First-principles data

WC predicts that Cd3In in Pm-3m, no. 221 (biaxial ε_∥ = +1.6%, (001) plane) has a near-Fermi-level density of states (DOS, window half-width ≈ 0.2 eV) of 0.367 states/eV per atom, an average band velocity magnitude at E_F of 13.42 10⁵ m/s and a direction-averaged in-plane stress σ_ip (positive for tension) of 1.455 GPa.